{"compound": "w-aluminum nitride", "system": "Mg-Si pair (Mg(Al)–Si(Al)), charge +1, spin 1/2, about C1 symmetry, nucleus: Al with 4 N at 1.89 to 1.90 Å, 2.87 Å from the atom with the most spin", "method": "DD-PBE0 on HSE06 geometries", "remark": "the sign means little, as η is near 1", "aluminum-27 nuclear quadrupole coupling eQV_zz/h [MHz]": 1.06}
{"compound": "theta-alumina", "space_group": "C2/m", "system": "Hf-vacancy pair (Hf(Al)–V(Al)), charge +1, spin 3/2, on the Al site with 4 O at a mean 1.77 Å and the Al site with 4 O at a mean 1.77 Å, about Cs symmetry, nucleus: Al with 6 O at 1.81 to 2.01 Å, 3.51 Å from the atom with the most spin", "method": "DFT-HSE06", "remark": "the ground state is unsure", "aluminum-27 nuclear quadrupole coupling eQV_zz/h [MHz]": -6.45, "electric field gradient asymmetry parameter": 0.64, "local spin population from Voronoi analysis [electrons]": -0.003, "Ns↑ − Ns↓ in the atom's PAW sphere [electrons]": -0.003, "spin-up minus spin-down p occupation in the atom's PAW sphere [electrons]": -0.004}